Simulation summary

Task: estimate the rev-vdW-DF2 result for hexagonal YPtGe (P6_3mc).
Answer: formation energy from the elements -1.1 eV atom⁻¹

Q: What does r2SCAN+D3(BJ) give for PtPdSe4 (P-1)?
A: The lattice parameter a is 3.745 angstrom, the cell length b is 6.238 angstrom, the length of lattice vector c is 6.239 angstrom, the ρ is 8.459 g/cc, the mean nearest-neighbour (NN) spacing is 2.512 angstrom and the average nearest-neighbor distance around Pd (CN = 6) is 2.526 angstrom.

Q: What does M05 give for orthorhombic InAl2P3 (Imm2)?
A: The theoretical direct band gap is 3.455 eV.

Task: estimate the hybrid DFT (HSE06) result for trigonal Hf2CN4 (P-3m1) (+1% uniaxial strain along [0001]).
Answer: lattice parameter a 3.494 angstrom, length of lattice vector c 8.078 angstrom, ρ 8.262 g/cc, mean nearest-neighbour (NN) spacing 1.709 angstrom, minimum distance from C to its nearest neighbors 1.225 angstrom and longest center-to-vertex distance in the C coordination polyhedron 1.225 angstrom

Q: What does hybrid DFT (HSE06) give for trigonal Hf3Pt2 (P-3m1)?
A: The formation energy from the elements is -0.8 eV atom⁻¹.

Q: What does OFR2 give for cubic IrRhCdAl (F-43m)?
A: The volume is 15 A^3/atom.

Task: estimate the MVS result for rhombohedral Ag5Sn (R32) (+1.2% biaxial strain in the (10-10) plane).
Answer: electronic density of states near the Fermi level (within about 0.2 eV) 0.272 states/eV per atom

Q: What does DFT (r2SCAN) give for CsKRb2Mg4As4 (I4mm) (remark: without LO-TO splitting)?
A: The highest optical phonon frequency at Γ is 312 cm-1.

Q: What does DFT-PBEsol give for NaLiBe2Bi2 (P-3m1)?
A: The lowest Γ-point phonon frequency excluding acoustic modes (imaginary reported as negative) is 23.14 cm-1.

Task: estimate the hybrid DFT (HSE06) result for tetragonal MgIn2ZrN4 (I-42m).
Answer: theoretical energy band gap 2.4 eV

Q: What does PET-OMat-S (machine-learned potential) give for tetragonal HfTi2Au (P4/mmm) (remark: without LO-TO splitting)?
A: The highest optical phonon frequency at Γ is 224 cm-1.

Q: What does WC give for hexagonal V4GeSiN2 (P-6m2)?
A: The electronic density of states near the Fermi level (within about 0.2 eV) is 0.845 states/eV per atom.

Q: What does DFT-PBEsol give for trigonal AlInWO6 (P312)?
A: The formation energy from the elements is -2.2 eV atom⁻¹.

Q: What does AM05 give for La2NbAsO8 (I-4m2)?
A: The volume is 16 A^3/atom.

Task: estimate the DFT (r2SCAN) result for MgNbRh2 (P4/mmm).
Answer: elastic Debye temperature θ_D 297.3 K

Q: What does hybrid DFT (HSE06) give for rhombohedral In3Ga4P4As3 (R3m)?
A: The volume is 24 A^3/atom.

Q: What does DFT-PBEsol give for tetragonal SrAu2GaSn (I-4m2)?
A: The electronic density of states near the Fermi level (within about 0.2 eV) is 0.439 states/eV per atom, the isotropic shear modulus μ (Hill approximation) is 20.29 GPa, the isotropic Young's modulus in the Voigt–Reuss–Hill (VRH) scheme is 55.70 GPa, the second-order elastic constant C11 is 91.94 GPa, the second-order elastic constant C12 is 52.18 GPa and the second-order elastic constant C13 is 69.08 GPa.

Q: What does r2SCAN+SOC give for tetragonal PdAuAgIn (I-4m2) (-1.2% biaxial strain in the (100) plane)?
A: The volume is 17 A^3/atom.

Q: What does DFT (r2SCAN) give for CdPbAs2 (P-4m2)?
A: The electronic density of states near the Fermi level (within about 0.2 eV) is 0.121 states/eV per atom, the isotropic shear modulus μ (Hill approximation) is 19.32 GPa, the isotropic Young's modulus in the Voigt–Reuss–Hill (VRH) scheme is 51.25 GPa, the second-order elastic constant C11 is 77.12 GPa, the second-order elastic constant C12 is 29.96 GPa and the second-order elastic constant C13 is 40.94 GPa.

Task: estimate the PET-OMat-S (machine-learned potential) result for orthorhombic NaBeN (Cmce).
Answer: volume 11 A^3/atom

Q: What does DFT (LDA) give for tetragonal LiCd2GaS4 (I-42m) (-1.5% biaxial strain in the (001) plane)?
A: The energy relative to the unstrained structure is 1.634 meV atom⁻¹ and the avg. in-plane stress (+ = tension) is -0.762 GPa.

Task: estimate the TM result for tetragonal NaInF2Cl2 (P4/mmm).
Answer: optical absorption threshold at 10 per micron 4.746 eV, R(589 nm) 6.288 %, refractive index at 589 nm 1.669, extinction coefficient k at 589 nm 0.000, refractive index at 193 nm 1.758 and extinction coefficient k at 193 nm 0.562

Q: What does optPBE-vdW give for tetragonal Hf5Pt3 (P-4m2) (+1% uniaxial strain along [001])?
A: The volume is 19 A^3/atom.

Task: estimate the BEEF-vdW result for rhombohedral PbSe (R-3m) (remark: doubtful: it relaxed to a cell whose proportions differ from the given one's by over 8%).
Answer: theoretical energy band gap 0.3 eV
Experiment gives PbSe (cubic, Fm-3m) a band gap of 0.28 eV.

Q: What does SCAN+rVV10 give for triclinic Mg2Zn4Se4STe (P1) (remark: doubtful: it includes the strain energy of another functional's geometry)?
A: The formation energy from the elements is -0.9 eV atom⁻¹.

Q: What does hybrid DFT (HSE06) give for rhombohedral InAl4P4Sb (R3m) (+3% uniaxial strain along [11-20])?
A: The theoretical direct band gap is 1.207 eV.

Task: estimate the r2SCAN+D4 result for rhombohedral AgKH2 (R3m).
Answer: formation energy from the elements 0.2 eV atom⁻¹

Q: What does hybrid DFT (HSE06) give for rhombohedral Ga4AlP2Sb3 (R3m) (on the lattice of Ga4AlP2As3)?
A: The theoretical energy band gap is 0.5 eV.

Task: estimate the HSE06+D3(BJ) result for 1T-PtSe2 (P-3m1) (+1.5% uniaxial strain along [11-20]) (remark: doubtful: it relaxed to a cell whose proportions differ from the given one's by over 8%; without LO-TO splitting).
Answer: highest optical phonon frequency at Γ 240 cm-1

Task: estimate the DFT (r2SCAN) result for hexagonal Ag5Se (P-62m).
Answer: formation energy from the elements 0.0 eV atom⁻¹

Task: estimate the DFT-PBEsol result for rhombohedral ordered GaAs0.6Sb0.4 (R3m).
Answer: formation energy from the elements -0.2 eV atom⁻¹

Q: What does revTPSS give for orthorhombic ZrPb3O8 (C222) (remark: doubtful)?
A: The directionally averaged hole effective mass (harmonic mean) is 2.862 m₀.